Calculated properties

crystal, system, theory, remark, result
"freestanding ZrO2 membrane with (111) faces and 5 cation layers, derived from the polar oIII polymorph (Pca2_1)", "polar axis [001], replacements of 3 O by 2 N, 1 per side per 46 Å² cell", r2SCAN+rVV10, not checked against measurements; it may have no barrier to the lower form; only metastable, mean bond length of O bound to 3 cations (at the polarization's positive face) 2.21 Å; mean Bader charge of O bound to 3 cations (at the polarization's positive face) -1.36 e; mean bond length of O bound to 4 cations (at the polarization's positive face) 2.18 Å; mean Bader charge of O bound to 4 cations (at the polarization's positive face) -1.35 e
"freestanding Hf0.5Zr0.5O2 membrane with (101) faces and 4 cation layers, derived from the polar oIII polymorph (Pca2_1)", "[001] polar axis, Hf and Zr on alternating atomic planes, adsorption of 3 H2O per face plus transfer of 1 H⁺ from the positive to the negative face in each 37 Å² cell", r2SCAN+rVV10, not checked against measurements, mean bond length of O bound to 3 cations (at the polarization's positive face) 2.09 Å; mean Bader charge of O bound to 3 cations (at the polarization's positive face) -1.32 e; mean bond length of OH bound to 1 cation (at the polarization's positive face) 2.00 Å; mean Bader charge of OH bound to 1 cation (at the polarization's positive face) -0.67 e; mean bond length of OH bound to 2 cations (at the polarization's positive face) 2.20 Å; mean Bader charge of OH bound to 2 cations (at the polarization's positive face) -0.69 e
a free-standing (111) film of 5 cation layers cut from rhombohedral (R3) HfO2, "indexed on a 5.1 × 5.1 × 5.1 Å cell, with 2 H2O taken up on each face per 44 Å² cell, faces named by its polarization as cut", r2SCAN+rVV10, "not checked against measurements; the film left that phase as it relaxed, and what it became depends on the search", mean bond length of O bound to 3 cations (at the polarization's negative face) 2.10 Å; mean Bader charge of O bound to 3 cations (at the polarization's negative face) -1.32 e; mean bond length of O bound to 4 cations (at the polarization's negative face) 2.24 Å; mean Bader charge of O bound to 4 cations (at the polarization's negative face) -1.37 e; mean bond length of OH bound to 1 cation (at the polarization's negative face) 2.02 Å; mean Bader charge of OH bound to 1 cation (at the polarization's negative face) -0.65 e
free-standing (110) film of 8 cation layers cut from zinc blende (F-43m) ZnO, "Miller indices referred to a 4.5 × 4.5 × 4.5 Å cell, clean surface", r2SCAN+rVV10, not checked against measurements, mean bond length of O bound to 3 cations (at the surface) 1.89 Å; mean Bader charge of O bound to 3 cations (at the surface) -1.21 e
a free-standing (100) film of 8 cation layers cut from anatase (I41/amd) TiO2, "2×1 cell, with 2 NH3 taken up on each face per 72 Å² cell", r2SCAN+rVV10, not checked against measurements, mean bond length of O bound to 3 cations (at the surface) 1.99 Å; mean Bader charge of O bound to 3 cations (at the surface) -1.23 e; mean bond length of OH bound to 1 cation (at the surface) 1.88 Å; mean Bader charge of OH bound to 1 cation (at the surface) -0.60 e
unsupported (100) thin film of β-phase (C2/m) Ga2O3 with a thickness of 6 cation layers, "Miller indices referred to a 12.2 × 3.0 × 5.8 Å cell, under -2% biaxial strain, clean surfaces", r2SCAN+rVV10, not checked against measurements, mean bond length of O bound to 3 cations (at the surface) 1.93 Å; mean Bader charge of O bound to 3 cations (at the surface) -1.28 e